Computed values

Formula & Method & Result \\
\hline
WS2 doped to 10^20.65 cm⁻³ with tantalum and grown at 1100 °C with the anion chemical potential a fraction 0.8 of the way from the anion-poor to the anion-rich limit & HSE06 defect energies with mass action & log₁₀ of the hole density in cm⁻³ 20.65; decimal logarithm of the solubility in atoms per cubic centimetre 20.75; supersaturation of the dopant -0.0743 eV \\
10^19.3 cm⁻³ B-doped Si after growth at 1200 °C in 10^0 bar of hydrogen followed by an anneal at 600 °C & HSE (25% exact exchange in Si, 33% in Ge) defect energies in mass action & log₁₀ of the hole density in cm⁻³ 19.30; decimal logarithm of the solubility in atoms per cubic centimetre 19.68; supersaturation of the dopant -0.172 eV \\
CuI, doped with 10^16.5 cm⁻³ Li, grown at 350 °C with anion share 0.4 & VASP (PBEsol with hybrid band edges) & log₁₀ of the hole density in cm⁻³ 18.59; base-10 logarithm of the compensating charge per cubic centimeter 18.43; decimal logarithm of the solubility in atoms per cubic centimetre 21.43; supersaturation of the dopant -0.610 eV \\
ZnTe, doped with 10^16.75 cm⁻³ P, grown at 700 °C with anion share 0.2 & our DFT code (r²SCAN) & log₁₀ of the hole density in cm⁻³ 17.15; supersaturation of the dopant -1.22 eV \\